Calculated properties

Calculations on B in an interstitial position in quartz (SiO2) in No. 154 (net spin 0 μB at charge +1 and 1 μB at charge 0, in a metastable form at charge 0) with HSE (remark: one charge is never the lowest (negative U); such values missed their lab check) yield an E_rel (q = +1, from the q = 0 geometry) of 1.76 eV, a mean number of phonons emitted (Huang–Rhys factor) on relaxing in charge state +1 from the charge 0 geometry of 67, an effective mode energy in charge state +1, one-dimensional +1/0 configuration coordinate of 22 meV, an effective mode energy in charge state 0, one-dimensional +1/0 configuration coordinate of 22 meV and a spectral width of the emission at T = 0 K (h⁺ capture, initial q = 0) of 0.62 eV.